Simulation summary

PBEsol gives In2AlGaN4 (Cm) (-1% biaxial strain in the (100) plane) a hole mass (harmonic mean over directions) of 0.305 m_e, an energy relative to the unstrained cell of 2.734 meV/atom and a mean in-plane stress, positive in tension of -3.307 GPa.
PBEsol gives ordered CuGa0.5In0.5O2 (P-3m1) (remark: doubtful) a hole mass (harmonic mean over directions) of 2.916 m_e.